Relaxed structures from a DFT study of an O vacancy near the interface of amorphous Al2O3 on β-Ga2O3(-201)

They can include metastable forms and reference structures, such as a clean host or a free molecule. Learned potentials proposed many of the starting structures, and made any amorphous part.

A reaction's end (Al48Ga60HO161, charge +1), relaxed in r2SCAN:
270
Lattice="10.5862 0 0 0.3246 10.5813 0 0 0 25.3893" pbc="T T T"
Ga 5.981 8.687 0.127
Al 0.458 9.937 0.057
Ga 3.686 6.673 0.217
Ga 7.842 0.146 0.422
Ga 9.889 2.263 0.357
Ga 1.689 4.265 0.413
O 3.375 4.875 0.84
O 5.452 6.955 0.806
O 0.988 2.708 1.094
O 0.395 5.528 1.085
O 7.604 9.091 1.063
O 4.77 9.953 1.109
O 9.605 0.486 1.211
O 3.886 1.918 1.246
O 6.203 4.02 1.178
O 8.388 6.134 1.171
O 6.673 1.424 1.299
O 2.62 7.709 1.297
O 10.492 8.505 1.319
O 8.786 3.397 1.375
O 1.844 10.468 1.365
Ga 6.473 5.882 2.015
Ga 4.356 3.77 2.075
Ga 2.076 1.644 2.232
Ga 1.035 7.211 2.233
Ga 8.714 8.041 2.186
Ga 3.227 9.289 2.159
Ga 5.102 0.786 2.392
Ga 7.301 2.882 2.499
Ga 9.391 4.923 2.47
Ga 10.859 10.207 2.691
O 4.95 5.311 3.143
O 2.776 3.22 3.19
O 7.149 7.354 3.17
O 3.35 0.373 3.292
O 5.513 2.515 3.341
O 9.9 6.721 3.256
O 7.67 4.631 3.363
O 2.065 6.062 3.438
O 4.293 8.202 3.45
O 1.487 8.871 3.423
O 9.281 9.47 3.481
O 6.453 10.26 3.547
O 0.659 1.183 3.6
O 10.482 3.909 3.603
O 8.368 1.791 3.65
Ga 3.79 6.496 3.95
Ga 1.618 4.381 4.01
Ga 6.015 8.518 4.013
Ga 7.804 0.127 4.155
Ga 9.962 2.313 4.526
H 1.576 1.669 4.953
Ga 3.372 0.328 5.116
Ga 9.747 6.883 5.107
Ga 5.369 2.639 5.176
Ga 7.558 4.754 5.198
Ga 1.374 8.934 5.251
O 9.262 5.206 5.729
O 4.937 0.948 5.764
O 2.097 1.605 5.805
O 7.066 3.066 5.766
O 0.838 7.264 5.754
O 3.066 9.368 5.791
O 4.222 3.822 5.947
O 1.495 4.454 5.915
O 6.411 5.942 5.947
O 3.665 6.578 5.877
O 8.595 8.036 5.944
O 5.862 8.692 5.912
O 7.686 0.255 6.019
O 10.783 10.145 5.999
Ga 4.867 5.365 6.944
Ga 0.427 1.089 7.037
Ga 2.688 3.309 6.985
Ga 10.305 4.192 6.969
Ga 1.914 6.239 6.951
Ga 7.057 7.456 6.968
Ga 4.111 8.299 6.971
Ga 9.213 9.548 6.979
Ga 6.26 10.427 7.003
Ga 7.99 1.992 7.061
O 0.898 2.846 7.904
O 8.751 3.535 7.931
O 9.295 0.814 7.984
O 3.102 5.007 7.987
O 0.369 5.643 8.013
O 5.29 7.092 7.987
O 2.531 7.754 7.98
O 7.467 9.203 8.002
O 4.709 9.858 7.99
O 6.5 1.405 8.055
O 3.681 2.15 8.138
O 1.543 0.045 8.175
O 5.904 4.277 8.193
O 8.105 6.379 8.199
O 10.271 8.507 8.209
Ga 3.234 0.471 8.771
Ga 5.347 2.633 8.793
Ga 7.588 4.721 8.797
Ga 9.782 6.834 8.802
Ga 1.381 8.943 8.777
Ga 0.776 3.037 9.827
Ga 9.181 0.913 9.878
Ga 2.967 5.155 9.869
Ga 5.169 7.244 9.862
Ga 7.342 9.356 9.874
O 2.484 3.448 10.346
O 0.312 1.342 10.352
O 4.67 5.567 10.414
O 6.869 7.667 10.407
O 9.045 9.8 10.389
O 3.112 0.632 10.613
O 8.015 2.123 10.601
O 5.262 2.76 10.643
O 10.199 4.237 10.582
O 1.813 6.345 10.649
O 3.997 8.438 10.608
O 1.254 9.093 10.624
O 6.173 10.567 10.603
O 7.466 4.879 10.654
O 9.665 6.988 10.656
Ga 1.345 0.278 11.623
Ga 6.465 1.525 11.645
Ga 4.634 9.979 11.634
Ga 3.516 2.409 11.659
Ga 8.655 3.657 11.652
Ga 5.686 4.526 11.709
Ga 0.249 5.762 11.678
Ga 7.883 6.628 11.711
Ga 2.448 7.873 11.667
Ga 10.08 8.735 11.668
O 1.965 1.815 12.61
O 4.104 3.959 12.643
O 10.693 10.297 12.605
O 4.719 1.168 12.705
O 6.915 3.291 12.722
O 6.313 6.065 12.688
O 8.518 8.178 12.651
O 2.869 9.612 12.661
O 7.518 0.441 12.813
O 9.71 2.571 12.799
O 1.294 4.67 12.822
O 9.114 5.408 12.754
O 0.682 7.54 12.777
O 5.683 8.9 12.819
O 3.46 6.839 12.934
Ga 9.208 0.902 13.354
Ga 0.809 3.001 13.39
Ga 7.36 9.352 13.422
Ga 2.952 5.151 13.459
Ga 5.154 7.268 13.472
Al 2.789 9.734 14.438
Al 4.662 1.208 14.518
Al 6.881 3.38 14.532
Al 9.135 5.496 14.591
Al 0.56 7.645 14.603
O 4.45 10.146 14.927
O 6.294 1.755 14.981
O 1.292 0.254 15.132
O 8.545 3.872 15.051
O 0.188 5.972 15.099
O 9.08 0.984 15.182
O 0.73 2.919 15.212
O 5.662 4.532 15.198
O 2.164 8.236 15.155
O 3.519 2.311 15.346
O 2.872 5.047 15.261
O 8.007 6.679 15.301
O 5.33 7.373 15.312
O 7.261 9.494 15.255
O 9.981 8.76 15.392
Al 6.432 6.07 15.921
Al 1.85 1.718 16.01
Al 7.297 0.682 16.12
Al 4.059 3.897 16.099
Al 9.636 2.739 16.212
Al 5.556 9.057 16.169
Al 10.494 10.359 16.176
Al 1.356 5.16 16.449
Al 8.456 8.298 16.429
O 7.964 2.27 17.048
Al 2.339 8.315 16.968
O 5.636 0.139 17.052
O 0.106 1.381 17.119
O 10.476 4.179 17.181
O 8.718 10.21 17.237
O 1.498 6.788 17.338
O 6.745 8.085 17.337
O 3.948 9.055 17.257
O 2.649 4.176 17.429
O 6.933 5.247 17.389
O 1.036 9.465 17.448
O 2.602 1.041 17.546
O 5.093 3.514 17.659
O 9.307 7.192 17.699
Al 4.091 0.148 17.923
Al 6.973 3.403 18.089
Al 1.074 0.434 18.289
Al 8.211 5.939 18.364
Al 3.813 4.114 18.724
Al 0.324 7.419 18.69
Al 7.792 0.53 18.83
Al 10.218 4.101 18.919
O 8.464 4.249 18.983
Al 6.625 8.266 19.116
O 6.625 1.91 19.166
O 10.705 5.744 19.554
O 2.104 7.902 19.623
O 4.37 0.442 19.673
O 4.181 5.559 19.663
O 7.482 6.801 19.722
O 4.923 8.338 19.719
O 7.543 9.627 19.714
O 9.143 0.684 19.899
O 0.467 2.868 19.858
O 10.3 8.581 19.926
O 1.166 0.168 19.958
O 3.494 2.938 20.005
Al 3.609 7.171 20.117
Al 5.22 2.064 20.288
Al 1.943 3.064 20.821
Al 4.411 9.71 20.802
Al 10.53 1.271 20.908
Al 1.232 9.099 20.853
Al 9.058 9.599 20.873
O 5.826 3.717 20.977
Al 5.038 5.296 21.341
Al 0.335 5.823 21.304
Al 7.991 6.493 21.396
O 1.672 4.659 21.668
O 9.25 5.24 21.839
O 4.087 6.856 21.807
O 2.912 9.424 21.777
O 8.647 8.03 21.929
O 10.603 10.236 21.932
O 5.405 1.477 21.99
O 1.573 1.82 21.959
O 0.912 7.325 22.009
O 6.412 6.241 22.081
O 5.538 9.317 22.099
O 9.501 2.208 22.248
O 8.148 10.538 22.338
Al 6.162 0.067 22.756
Al 5.625 3.14 22.772
O 4.304 4.411 22.777
Al 5.484 7.638 22.83
Al 8.909 3.742 22.9
Al 9.267 0.646 23.224
Al 2.659 4.763 23.165
O 7.213 3.714 23.503
Al 3.103 9.409 23.565
Al 1.738 1.719 23.681
Al 0.978 7.374 23.742
Al 8.627 8.3 23.675
O 6.92 7.966 24.003
O 3.057 0.532 24.112
O 2.077 3.406 24.149
O 2.184 6.123 24.231
O 9.864 7.05 24.249
O 4.264 8.148 24.2
O 1.53 8.953 24.289
O 0.244 1.028 24.38
O 5.297 2.429 24.427
O 9.778 4.154 24.412
O 9.412 9.732 24.429
O 6.202 10.502 24.517
O 8.266 1.67 24.693
Al 4.493 0.988 25.137
Al 6.851 2.903 25.157
Al 9.581 5.664 25.299

A reaction's end (Al48Ga60HO161, charge +1), relaxed in r2SCAN:
270
Lattice="10.5862 0 0 0.3246 10.5813 0 0 0 25.3893" pbc="T T T"
Al 0.467 9.934 0.021
Ga 5.977 8.675 0.123
Ga 3.684 6.654 0.208
Ga 9.889 2.253 0.342
Ga 7.836 0.135 0.416
Ga 1.696 4.234 0.432
O 3.38 4.853 0.838
O 5.451 6.938 0.796
O 0.992 2.674 1.098
O 0.399 5.509 1.085
O 7.605 9.074 1.054
O 4.772 9.943 1.115
O 9.6 0.462 1.184
O 3.89 1.906 1.245
O 6.219 4.011 1.169
O 8.391 6.124 1.173
O 6.664 1.419 1.284
O 2.62 7.677 1.297
O 10.491 8.482 1.322
O 1.858 10.42 1.316
O 8.83 3.374 1.425
Ga 6.466 5.875 2.015
Ga 4.35 3.753 2.085
Ga 2.091 1.593 2.221
Ga 1.046 7.171 2.24
Ga 8.697 8.014 2.184
Ga 3.224 9.267 2.16
Ga 5.085 0.779 2.412
Ga 7.287 2.885 2.482
Ga 9.395 4.928 2.478
Ga 10.85 10.098 2.621
O 4.954 5.297 3.137
O 2.782 3.193 3.191
O 7.134 7.345 3.167
O 3.328 0.378 3.301
O 5.521 2.515 3.34
O 9.903 6.698 3.266
O 7.687 4.617 3.379
O 2.074 6.026 3.448
O 4.291 8.186 3.433
O 1.494 8.822 3.413
O 0.651 1.055 3.493
O 9.273 9.435 3.479
O 6.46 10.254 3.536
O 8.35 1.761 3.621
O 10.53 3.911 3.59
Ga 3.794 6.486 3.943
Ga 5.998 8.524 4.006
Ga 1.668 4.347 4.068
Ga 7.806 0.097 4.156
Ga 10.042 2.238 4.162
Ga 3.186 0.521 5.146
Ga 9.768 6.881 5.121
Ga 5.381 2.636 5.183
Ga 7.583 4.746 5.217
Ga 1.384 8.961 5.243
O 4.881 0.959 5.739
O 9.301 5.186 5.735
H 9.946 2.336 5.791
O 7.096 3.045 5.759
O 0.851 7.291 5.764
O 3.061 9.441 5.775
O 4.232 3.832 5.941
O 3.678 6.598 5.865
O 5.872 8.699 5.9
O 7.689 0.277 6.012
O 2.033 1.708 5.977
O 1.479 4.488 5.952
O 6.434 5.939 5.955
O 8.619 8.047 5.95
O 10.803 10.197 5.994
Ga 4.868 5.374 6.945
Ga 1.941 6.251 6.947
Ga 4.112 8.34 6.935
Ga 2.686 3.254 6.962
Ga 7.062 7.477 6.963
Ga 9.233 9.584 6.974
Ga 6.238 10.446 6.962
Ga 0.581 1.059 7.072
Ga 7.969 2.002 7.104
Ga 10.324 4.281 7.069
O 0.836 2.888 7.942
O 8.739 3.569 7.914
O 9.338 0.866 7.953
O 3.11 5.007 7.981
O 5.295 7.11 7.972
O 2.559 7.766 7.971
O 7.479 9.23 7.986
O 4.731 9.862 7.993
O 6.484 1.407 8.06
O 0.393 5.72 8.06
O 3.694 2.177 8.204
O 5.917 4.289 8.191
O 8.119 6.402 8.196
O 10.29 8.553 8.214
O 1.584 0.025 8.26
Ga 3.283 0.48 8.797
Ga 5.357 2.657 8.815
Ga 7.588 4.754 8.803
Ga 9.775 6.897 8.818
Ga 1.411 8.92 8.807
Ga 5.167 7.264 9.847
Ga 9.197 0.928 9.86
Ga 0.778 3.05 9.853
Ga 2.971 5.165 9.86
Ga 7.341 9.38 9.858
O 0.319 1.352 10.37
O 2.483 3.468 10.37
O 4.675 5.585 10.409
O 6.87 7.688 10.398
O 9.047 9.821 10.38
O 5.851 0.003 10.605
O 3.126 0.645 10.637
O 8.025 2.138 10.59
O 10.198 4.258 10.59
O 3.999 8.453 10.61
O 1.254 9.092 10.646
O 5.278 2.782 10.662
O 7.471 4.899 10.655
O 1.821 6.357 10.654
O 9.664 7.013 10.667
Ga 1.353 0.287 11.635
Ga 6.476 1.54 11.647
Ga 4.641 9.991 11.644
Ga 3.522 2.42 11.671
Ga 8.658 3.673 11.656
Ga 5.687 4.542 11.71
Ga 0.254 5.779 11.684
Ga 7.883 6.649 11.711
Ga 2.454 7.88 11.679
Ga 10.081 8.752 11.675
O 1.971 1.825 12.624
O 10.698 10.307 12.615
O 4.729 1.18 12.714
O 6.926 3.305 12.723
O 4.112 3.973 12.652
O 6.317 6.079 12.688
O 8.519 8.196 12.652
O 2.873 9.619 12.671
O 7.525 0.455 12.813
O 9.715 2.585 12.8
O 1.295 4.683 12.829
O 9.114 5.425 12.756
O 0.682 7.545 12.786
O 5.687 8.912 12.823
O 3.465 6.849 12.941
Ga 9.214 0.916 13.356
Ga 0.812 3.014 13.395
Ga 7.363 9.369 13.423
Ga 2.955 5.161 13.462
Ga 5.159 7.278 13.474
Al 2.791 9.739 14.446
Al 4.666 1.215 14.524
Al 6.885 3.387 14.533
Al 9.136 5.503 14.592
Al 0.562 7.648 14.609
O 4.453 10.153 14.933
O 6.298 1.763 14.985
O 1.293 0.26 15.136
O 8.548 3.879 15.053
O 0.188 5.976 15.104
O 9.083 0.991 15.184
O 0.733 2.928 15.217
O 5.664 4.539 15.198
O 2.166 8.241 15.161
O 3.521 2.317 15.348
O 2.875 5.055 15.265
O 8.008 6.686 15.302
O 5.332 7.38 15.313
O 7.262 9.502 15.256
O 9.983 8.764 15.395
Al 6.433 6.077 15.922
Al 1.852 1.726 16.012
Al 7.3 0.688 16.122
Al 4.061 3.902 16.098
Al 9.636 2.744 16.213
Al 5.559 9.062 16.17
Al 10.497 10.364 16.176
Al 1.355 5.16 16.449
Al 8.459 8.301 16.429
O 7.966 2.275 17.048
Al 2.34 8.316 16.973
O 5.638 0.142 17.054
O 0.108 1.386 17.121
O 10.472 4.182 17.184
O 8.719 10.213 17.237
O 1.498 6.787 17.34
O 6.747 8.086 17.335
O 3.949 9.056 17.259
O 2.645 4.173 17.428
O 6.934 5.248 17.388
O 1.039 9.469 17.448
O 2.604 1.044 17.547
O 5.093 3.517 17.658
O 9.308 7.192 17.699
Al 4.091 0.149 17.92
Al 6.972 3.404 18.088
Al 1.076 0.436 18.288
Al 8.213 5.937 18.362
Al 3.809 4.11 18.722
Al 0.323 7.414 18.69
Al 7.789 0.527 18.829
Al 10.214 4.096 18.919
O 8.461 4.248 18.986
Al 6.624 8.261 19.114
O 6.623 1.907 19.163
O 10.7 5.739 19.555
O 2.103 7.9 19.62
O 4.369 0.436 19.671
O 4.174 5.554 19.663
O 7.481 6.797 19.721
O 4.922 8.331 19.717
O 7.541 9.623 19.712
O 9.14 0.68 19.897
O 0.463 2.863 19.857
O 10.299 8.577 19.924
O 1.166 0.167 19.956
O 3.49 2.931 20
Al 3.606 7.167 20.117
Al 5.217 2.057 20.282
Al 1.941 3.057 20.817
Al 1.232 9.098 20.846
Al 4.412 9.704 20.798
Al 10.528 1.267 20.903
Al 9.056 9.592 20.868
O 5.818 3.71 20.974
Al 5.032 5.289 21.339
Al 0.329 5.81 21.303
Al 7.988 6.484 21.393
O 1.667 4.647 21.67
O 9.245 5.229 21.843
O 4.085 6.851 21.806
O 2.912 9.417 21.77
O 8.646 8.02 21.926
O 10.602 10.23 21.926
O 5.4 1.466 21.983
O 1.575 1.813 21.955
O 0.908 7.312 22.004
O 6.41 6.23 22.079
O 5.536 9.308 22.097
O 9.498 2.201 22.244
O 8.144 10.534 22.329
Al 6.159 0.058 22.752
Al 5.613 3.129 22.764
O 4.296 4.401 22.773
Al 5.484 7.629 22.827
Al 8.897 3.729 22.899
Al 9.264 0.636 23.213
Al 2.652 4.749 23.167
O 7.199 3.697 23.497
Al 3.106 9.397 23.557
Al 1.743 1.708 23.675
Al 0.98 7.358 23.734
Al 8.628 8.283 23.672
O 6.92 7.953 24
O 3.058 0.518 24.108
O 2.068 3.394 24.154
O 2.189 6.113 24.228
O 9.867 7.033 24.249
O 4.268 8.141 24.199
O 1.53 8.938 24.27
O 0.243 1.019 24.366
O 5.278 2.413 24.418
O 9.758 4.131 24.422
O 9.414 9.719 24.413
O 6.205 10.491 24.514
O 8.263 1.666 24.69
Al 4.492 0.967 25.142
Al 6.829 2.878 25.143
Al 9.585 5.649 25.3

A reaction's end (Al48Ga60HO161, charge +1), relaxed in r2SCAN:
270
Lattice="10.5862 0 0 0.3246 10.5813 0 0 0 25.3893" pbc="T T T"
Al 0.465 9.944 0.015
Ga 5.993 8.674 0.142
Ga 3.701 6.655 0.209
Ga 7.83 0.141 0.406
Ga 9.894 2.256 0.357
Ga 1.709 4.237 0.43
O 3.393 4.859 0.836
O 5.465 6.943 0.814
O 0.998 2.682 1.099
O 0.407 5.508 1.105
O 7.62 9.083 1.081
O 4.775 9.943 1.108
O 9.596 0.468 1.178
O 3.898 1.912 1.244
O 6.228 4.015 1.176
O 8.403 6.135 1.195
O 6.684 1.423 1.302
O 2.623 7.682 1.279
O 10.478 8.494 1.347
O 1.849 10.431 1.32
O 8.825 3.398 1.402
Ga 6.492 5.873 2.026
Ga 4.367 3.754 2.078
Ga 3.229 9.271 2.143
Ga 1.054 7.167 2.226
Ga 8.714 8.002 2.191
Ga 2.063 1.618 2.266
Ga 5.078 0.795 2.403
Ga 7.321 2.883 2.5
Ga 9.425 4.896 2.512
Ga 10.866 10.151 2.609
O 4.972 5.294 3.143
O 2.791 3.209 3.189
O 7.152 7.363 3.189
O 3.324 0.379 3.29
O 5.53 2.518 3.34
O 9.908 6.708 3.284
O 7.689 4.635 3.376
O 2.082 6.029 3.448
O 4.291 8.182 3.436
O 1.513 8.814 3.38
O 0.632 1.077 3.532
O 6.444 10.257 3.523
O 10.52 3.871 3.648
O 9.324 9.511 3.568
O 8.391 1.813 3.668
Ga 3.811 6.472 3.946
Ga 5.996 8.529 4.019
Ga 7.761 0.171 4.125
Ga 1.656 4.348 4.07
Ga 10.075 2.231 4.5
H 10.252 10.076 5.023
Ga 3.196 0.53 5.13
Ga 9.743 6.883 5.136
Ga 5.369 2.651 5.178
Ga 7.569 4.748 5.213
Ga 1.538 8.784 5.19
O 4.891 0.964 5.724
O 7.076 3.06 5.766
O 9.274 5.197 5.752
O 0.851 7.225 5.764
O 3.096 9.445 5.769
O 4.236 3.856 5.938
O 3.673 6.614 5.872
O 5.866 8.704 5.915
O 10.766 10.001 5.861
O 7.683 0.25 6.004
O 2.091 1.74 5.951
O 1.496 4.497 5.958
O 6.417 5.942 5.954
O 8.597 8.039 5.979
Ga 0.463 1.263 6.903
Ga 2.7 3.274 6.961
Ga 10.318 4.26 7.044
Ga 4.867 5.376 6.956
Ga 1.937 6.233 6.982
Ga 7.041 7.457 6.972
Ga 4.117 8.342 6.961
Ga 6.207 10.46 6.972
Ga 7.989 1.993 7.059
Ga 9.132 9.556 7.069
O 9.314 0.794 7.93
O 8.746 3.541 7.931
O 6.495 1.409 8.041
O 0.864 2.932 7.958
O 3.122 5.026 7.998
O 5.286 7.112 7.988
O 2.524 7.804 7.951
O 7.427 9.222 8.015
O 4.681 9.893 7.99
O 1.478 0.086 8.098
O 0.378 5.705 8.06
O 3.694 2.197 8.199
O 5.914 4.287 8.201
O 8.106 6.392 8.21
O 10.267 8.539 8.199
Ga 3.174 0.514 8.728
Ga 5.365 2.642 8.814
Ga 7.592 4.732 8.807
Ga 9.771 6.877 8.823
Ga 1.377 8.992 8.76
Ga 9.19 0.925 9.843
Ga 0.772 3.058 9.855
Ga 2.973 5.161 9.877
Ga 5.17 7.252 9.864
Ga 7.327 9.375 9.891
O 0.309 1.355 10.35
O 2.48 3.468 10.377
O 4.676 5.577 10.422
O 6.869 7.678 10.412
O 9.042 9.816 10.37
O 5.841 0.008 10.607
O 3.09 0.635 10.59
O 8.022 2.131 10.586
O 10.193 4.261 10.598
O 3.997 8.443 10.606
O 1.252 9.108 10.61
O 5.275 2.776 10.661
O 7.469 4.893 10.663
O 1.816 6.354 10.654
O 9.663 7.014 10.668
Ga 1.344 0.29 11.615
Ga 6.471 1.539 11.647
Ga 4.622 9.994 11.62
Ga 3.516 2.419 11.662
Ga 8.656 3.667 11.655
Ga 5.688 4.536 11.719
Ga 0.251 5.78 11.688
Ga 7.882 6.642 11.723
Ga 2.447 7.884 11.66
Ga 10.076 8.752 11.667
O 1.964 1.822 12.611
O 10.693 10.307 12.601
O 4.709 1.176 12.702
O 6.924 3.299 12.726
O 4.109 3.968 12.655
O 6.313 6.077 12.697
O 8.513 8.2 12.651
O 2.865 9.621 12.655
O 7.519 0.453 12.81
O 9.712 2.582 12.799
O 1.293 4.683 12.832
O 9.114 5.427 12.762
O 0.68 7.554 12.776
O 5.676 8.916 12.813
O 3.458 6.852 12.935
Ga 9.21 0.912 13.352
Ga 0.811 3.011 13.392
Ga 7.351 9.368 13.421
Ga 2.954 5.163 13.461
Ga 5.151 7.284 13.471
Al 2.787 9.741 14.433
Al 4.658 1.215 14.516
Al 6.884 3.385 14.536
Al 9.136 5.505 14.596
Al 0.56 7.653 14.602
O 4.447 10.153 14.927
O 6.291 1.76 14.979
O 1.29 0.26 15.131
O 8.547 3.879 15.053
O 0.189 5.981 15.102
O 9.08 0.99 15.18
O 0.731 2.925 15.213
O 5.664 4.538 15.2
O 2.164 8.244 15.154
O 3.518 2.317 15.346
O 2.875 5.056 15.264
O 8.008 6.688 15.305
O 5.33 7.382 15.311
O 7.257 9.503 15.255
O 9.981 8.766 15.392
Al 6.431 6.078 15.921
Al 1.849 1.723 16.01
Al 7.294 0.688 16.12
Al 4.06 3.902 16.099
Al 9.636 2.745 16.21
Al 5.555 9.063 16.17
Al 10.493 10.364 16.174
Al 1.358 5.166 16.45
Al 8.457 8.301 16.429
O 7.962 2.276 17.043
Al 2.339 8.32 16.965
O 5.634 0.143 17.053
O 0.105 1.386 17.118
O 10.476 4.184 17.181
O 8.716 10.214 17.236
O 1.5 6.792 17.339
O 6.745 8.088 17.337
O 3.948 9.058 17.259
O 2.65 4.18 17.43
O 6.933 5.252 17.389
O 1.036 9.47 17.446
O 2.602 1.045 17.546
O 5.094 3.517 17.658
O 9.309 7.195 17.7
Al 4.09 0.152 17.924
Al 6.973 3.406 18.088
Al 1.073 0.437 18.288
Al 8.213 5.94 18.363
Al 3.814 4.115 18.724
Al 0.326 7.418 18.692
Al 7.792 0.529 18.83
Al 10.219 4.099 18.917
O 8.465 4.25 18.982
Al 6.627 8.265 19.115
O 6.627 1.91 19.165
O 10.706 5.741 19.555
O 2.105 7.9 19.626
O 4.372 0.44 19.674
O 4.182 5.558 19.665
O 7.484 6.8 19.723
O 4.926 8.337 19.722
O 7.545 9.625 19.715
O 9.146 0.683 19.895
O 0.469 2.865 19.855
O 10.301 8.579 19.928
O 1.169 0.167 19.956
O 3.497 2.936 20.002
Al 3.61 7.171 20.12
Al 5.222 2.062 20.286
Al 1.946 3.059 20.817
Al 1.235 9.1 20.85
Al 4.416 9.709 20.805
Al 10.533 1.27 20.904
Al 9.06 9.597 20.872
O 5.826 3.715 20.978
Al 5.039 5.294 21.343
Al 0.336 5.813 21.303
Al 7.994 6.488 21.395
O 1.673 4.649 21.67
O 9.251 5.234 21.843
O 4.092 6.855 21.809
O 2.915 9.418 21.775
O 8.649 8.025 21.934
O 10.605 10.235 21.927
O 5.405 1.472 21.989
O 1.58 1.815 21.955
O 0.909 7.313 22.01
O 6.416 6.237 22.084
O 5.539 9.315 22.108
O 9.506 2.208 22.244
O 8.149 10.545 22.327
Al 6.167 0.066 22.758
Al 5.625 3.136 22.77
O 4.304 4.406 22.778
Al 5.49 7.633 22.834
Al 8.909 3.738 22.904
Al 9.267 0.645 23.213
Al 2.658 4.749 23.167
O 7.211 3.71 23.503
Al 3.11 9.394 23.562
Al 1.75 1.707 23.676
Al 0.982 7.355 23.741
Al 8.635 8.278 23.681
O 6.926 7.957 24.013
O 3.067 0.517 24.108
O 2.081 3.391 24.155
O 2.188 6.107 24.232
O 4.272 8.135 24.204
O 9.872 7.034 24.267
O 1.531 8.938 24.276
O 0.249 1.02 24.366
O 5.296 2.418 24.423
O 9.777 4.143 24.421
O 9.414 9.722 24.413
O 6.227 10.498 24.526
O 8.271 1.674 24.689
Al 4.498 0.976 25.141
Al 6.846 2.893 25.154
Al 9.587 5.646 25.321
